Compound; System; Method; Remark; Surface energy γ [J/m^2]; expt.
alpha-PbO2-type TiO2; (010) surface, slab thickness = 11.2 Å; DFT-PBEsol; doubtful: it includes the strain energy of another functional's geometry; 1.03; TiO2 (rutile, P42/mnm): mean surface energy 2.2 J/m² (calorimetry)